DFT results

Compound & Space group & Theory & Stiffness matrix element C44 [GPa] & Stiffness matrix element C55 [GPa] & Stiffness matrix element C66 [GPa] \\
\hline
HoRuB2 & Pnma & r2SCAN & 140 & 128 & 97.0 \\